Simulation summary

With PBEsol ΔSCF on r2SCAN+rVV10 geometries, we obtain for an F atom (bonded to S; 2.6 Å above the adsorbate-free surface's top heavy atom) of intact adsorbed SF4 on hydroxylated monoclinic HfO2(-111), with 2.3 terminal OH and 2.3 bridging OH per nm² (coverage 0.76 per nm²) (remark: not checked against measurements; partly dissociated, with a bond stretched by over 18%; at best metastable, as a reacted form is lower) a F 1s core-electron binding energy shift (ΔCEBE) from F attached to S by a bond of 1.56 Å in gaseous SF$_{4}$ of -2.65 eV.